First-principles data

According to DFT (r2SCAN), N64ReTa63 in I4/mmm, #139 has a mean atomic volume of 11 Å³ per atom.
According to DFT (r2SCAN), the (150) surface plane of GaNSr2 in Cmcm, #63 has an E_surf of 0.5 J m⁻².
At the r²SCAN+U level, MnNi16O48Sn15 in R3, #146 shows a calculated density of 6.65 g/cc and an energy relative to the most stable decomposition products of 55 meV/atom.
According to r²SCAN+rVV10, Ge3La in Cmcm, #63 (remark: with most of the surface rearranged) has an elongation of the Wulff shape of 1.49, a Wulff shape flatness of 1, a Wulff area ratio A_{hkl}/A_total for the dominant form of 55 %, an average surface energy γ_avg of the Wulff particle of 0.822 J m⁻², a formation energy of a 5 nm nanoparticle of -0.361 eV per atom and a sphericity of the Wulff shape of 0.90.
At the DFT (r2SCAN) level, the (0001) surface of Ti6O2N in P-31m shows an E_surf of 2.1 J m⁻².
According to DFT (r2SCAN), PrTh31 in Pm-3m, #221 (without spin polarization) has a mean atomic volume of 32 Å³ per atom.
At the DFT (r2SCAN) level, interstitial H in YPd5Al2 in I4/mmm shows a binding energy for single-H insertion of -0.24 eV, a lattice volume expansion due to a single hydrogen interstitial of 4.3 Å^3 and a change in total magnetic moment of the cell on adding one H atom of 0.00 Bohr magnetons.
According to r²SCAN+rVV10, Li2O7P2Pd in Imma, #74 has a calculated density of 3.38 g/cc, an energy relative to the most stable decomposition products of 14 meV/atom and an E_coh per atom of 5.05 eV per atom.
According to r²SCAN+rVV10, In2LaNi2 in C2/m, #12 has a magnetization M of 0.0 μB/atom.
According to hybrid DFT (HSE06), CoO2 (cobalt(IV) oxide) in I4/m, #87 has a site magnetic moment (max.) of 0.87 Bohr magnetons, a magnetization of 0.00 T and a FM stabilisation energy against the most favourable competing order of -10 meV per magnetic atom.
At the r²SCAN+rVV10 level, PaZr2 in P-6m2, #187 shows a site magnetic moment (max.) of 0.43 Bohr magnetons, a magnetization of 0.13 T, an unsigned degree of spin polarisation at E_F of 4 % and a FM stabilisation energy against the most favourable competing order of 5 meV per magnetic atom.
According to DFT (r2SCAN), HfLa2Se5 in Pnma, #62 has an ε_inf of 9.43.